Calculated properties

MnPd2Zn (space group Pmma) was studied in DFT (r2SCAN), where its atomic volume equals 14.6 Å³/atom. AgGaGe2As4 (space group I-4) was studied in DFT (r2SCAN), where its shear modulus μ equals 35 GPa and its Young's modulus of elasticity equals 90 GPa. CdMn2WO6 (space group R3) was studied in r2SCAN+U+rVV10, where its largest atomic magnetic moment equals 4.20 μ_B, its Js equals 0.00 T and its energy change from FM to the most stable non-FM ordering equals -9 meV per magnetic atom. MnPd2Au2 (space group C2/m) was studied in DFT (r2SCAN), where its shear modulus μ equals 45 GPa and its Young's modulus of elasticity equals 124 GPa.